DFT results

rhombohedral GaO$_{6}$Sc$_{3}$ in No. 148 by r2SCAN+rVV10 => net magnetic moment 0.00 μB/atom
La2Ir4ZnGe3 in P-4m2 by r2SCAN meta-GGA => net magnetic moment 0.00 μB/atom
tetragonal As$_{2}$GeMg in No. 122 by HSE06+D3 => net magnetic moment 0.00 μB/atom
triclinic AsNiO$_{3}$ in No. 1 by r2SCAN+U+rVV10 => net magnetic moment 0.00 μB/atom
monoclinic BF$_{5}$Mn in No. 15 by r2SCAN+U => net magnetic moment 0.00 μB/atom
Ti3SnO8 in Immm by HSE06 hybrid DFT => net magnetic moment 0.00 μB/atom
rhombohedral AlGeTe in No. 166 by vdW-DF-cx => net magnetic moment 0.00 μB/atom
trigonal SeTe$_{2}$ in No. 156 by r2SCAN+D4 => net magnetic moment 0.00 μB/atom
tetragonal AlTc$_{2}$ in No. 139 by r2SCAN meta-GGA => net magnetic moment 0.00 μB/atom
tetragonal CoO$_{6}$ReSr$_{2}$ in No. 87 by r2SCAN meta-GGA => net magnetic moment 0.00 μB/atom
cubic AlF$_{6}$Gd in No. 225 by r2SCAN meta-GGA (remark: the magnetic order is undecided) => net magnetic moment 0.88 μB/atom
orthorhombic Ge$_{4}$V$_{5}$ in No. 19 by r2SCAN meta-GGA => net magnetic moment 0.00 μB/atom